DFT results

Sb-doped polar orthorhombic ZrO2 (Pca2₁) with Sb on 6.25% of cation sites and charge-compensating vacancies on 1.56% of O sites, σ = 0, Zr30Sb2O63 SQS (one configuration), monodomain, direction 1 = longest axis, direction 3 = +P defined from the fluorite structure | DFT-HSE06 (remark: not checked against measurements) | elastic stiffness coefficient c11 (Voigt notation) 323 GPa | elastic stiffness coefficient c22 (Voigt notation) 362 GPa | elastic stiffness coefficient c33 (Voigt notation) 361 GPa | elastic stiffness coefficient c23 (Voigt notation) 117 GPa | elastic stiffness coefficient c13 (Voigt notation) 94 GPa | elastic stiffness coefficient c12 (Voigt notation) 125 GPa
Lu-doped polar orthorhombic ZrO2 (Pca2₁) with Lu on 6.25% of cation sites and charge-compensating vacancies on 1.56% of O sites, one Zr30Lu2O63 quasi-random supercell as a single-domain (111) film, equibiaxial strain of +2%, Voigt axes set with 1 on the long axis and 3 on the polarization vector counted from the fluorite structure | r2SCAN+rVV10 (remark: not checked against measurements) | elastic stiffness coefficient c11 (Voigt notation) 293 GPa | elastic stiffness coefficient c22 (Voigt notation) 363 GPa | elastic stiffness coefficient c33 (Voigt notation) 366 GPa | elastic stiffness coefficient c23 (Voigt notation) 114 GPa | elastic stiffness coefficient c13 (Voigt notation) 82 GPa | elastic stiffness coefficient c12 (Voigt notation) 107 GPa
wurtzite AlN doped with 29.2% Sc on the cation sites, no applied stress, one SQS realization with cell contents Al34Sc14N48, uniformly poled (one domain) | DFT-HSE06 | elastic stiffness coefficient c11 (Voigt notation) 325 GPa | elastic stiffness coefficient c12 (Voigt notation) 148 GPa | elastic stiffness coefficient c13 (Voigt notation) 132 GPa | elastic stiffness coefficient c33 (Voigt notation) 232 GPa | elastic stiffness coefficient c44 (Voigt notation) 106 GPa
wurtzite AlN co-doped with Zn (16.7% of cation sites) and Zr (16.7% of cation sites), (0001)-oriented film at -3% biaxial strain, single Al32Zn8Zr8N48 special quasirandom structure, monodomain | r2SCAN+rVV10 (remark: not checked against measurements) | elastic stiffness coefficient c11 (Voigt notation) 339 GPa | elastic stiffness coefficient c12 (Voigt notation) 167 GPa | elastic stiffness coefficient c13 (Voigt notation) 129 GPa | elastic stiffness coefficient c33 (Voigt notation) 340 GPa | elastic stiffness coefficient c44 (Voigt notation) 74 GPa
wurtzite AlN co-doped with B (12.5% of cation sites) and Gd (12.5% of cation sites), no applied stress, one SQS realization with cell contents Al36B6Gd6N48, uniformly poled (one domain) | DFT-PBEsol (remark: not checked against measurements) | elastic stiffness coefficient c11 (Voigt notation) 270 GPa | elastic stiffness coefficient c12 (Voigt notation) 122 GPa | elastic stiffness coefficient c13 (Voigt notation) 117 GPa | elastic stiffness coefficient c33 (Voigt notation) 256 GPa | elastic stiffness coefficient c44 (Voigt notation) 78 GPa
In-doped polar orthorhombic ZrO2 (Pca2₁) with In on 6.25% of cation sites and charge-compensating vacancies on 1.56% of O sites, one Zr30In2O63 quasi-random supercell as a single-domain (001) film, equibiaxial strain of -2%, Voigt axes set with 1 on the long axis and 3 on the polarization vector counted from the fluorite structure | DFT-r2SCAN (remark: not checked against measurements) | elastic stiffness coefficient c11 (Voigt notation) 414 GPa | elastic stiffness coefficient c22 (Voigt notation) 388 GPa | elastic stiffness coefficient c33 (Voigt notation) 409 GPa | elastic stiffness coefficient c23 (Voigt notation) 149 GPa | elastic stiffness coefficient c13 (Voigt notation) 132 GPa | elastic stiffness coefficient c12 (Voigt notation) 187 GPa
HfO2 in the polar orthorhombic Pca2_1 structure with Y replacing 6.25% of the cations and O vacancies on 1.56% (compensating) and 3.12% (uncompensated) of the O sites, σ = 0, Hf30Y2O61 SQS (one configuration), monodomain, direction 1 = longest axis, direction 3 = +P defined from the fluorite structure | DFT-r2SCAN (remark: not checked against measurements; an electronic state is unsure) | elastic stiffness coefficient c11 (Voigt notation) 360 GPa | elastic stiffness coefficient c22 (Voigt notation) 380 GPa | elastic stiffness coefficient c33 (Voigt notation) 368 GPa | elastic stiffness coefficient c23 (Voigt notation) 125 GPa | elastic stiffness coefficient c13 (Voigt notation) 110 GPa | elastic stiffness coefficient c12 (Voigt notation) 144 GPa
wurtzite Al0.75Sc0.25N with La on 16.7% of the cation sites, (0001) film at +3% biaxial strain, one quasi-random Al28Sc12La8N48 cell, single domain | DFT-r2SCAN (remark: not checked against measurements) | elastic stiffness coefficient c11 (Voigt notation) 199 GPa | elastic stiffness coefficient c12 (Voigt notation) 107 GPa | elastic stiffness coefficient c13 (Voigt notation) 110 GPa | elastic stiffness coefficient c33 (Voigt notation) 178 GPa | elastic stiffness coefficient c44 (Voigt notation) 81 GPa